Calculated properties

[DFT-PBEsol] (101)-oriented alpha-cristobalite SiO2 with 4.9 Q3 Si-OH surface sites per nm², band of the symmetric C-H stretch of CH3 bonded to Si (3 modes per cell) at the reacting site before the step O-SiMe3* + AlCl3 → O-AlCl2* + SiMe3Cl (earlier: SiMe3(NMe2) binds at O-H and loses NMe2 as HNMe2), A_cell = 1.6 nm²: average length of the stretching bonds = 1.104 Å
[DFT-PBEsol] β-Si3N4(10-10) with 4.5 NH2 and 4.5 NH per nm², band of the N-H stretch of NH bonded to two Si (5 modes per cell) at the reacting site before the step N-H* + HfCl4 → N-HfCl3* + HCl, 1.3 nm² cell: average length of the stretching bonds = 1.027 Å